Calculations on the reaction Ru(cymene)(chd)* + O* → Ru(cyclo[CH2CHCHCHCHCH])(cymene)* + OH* on Ru(10-15) (chd: 1,3-cyclohexadiene, cymene: p-cymene) with rev-vdW-DF2 (remark: this method puts whole depositions too far uphill) yield an energy of reaction with all species adsorbed separately of -0.18 eV.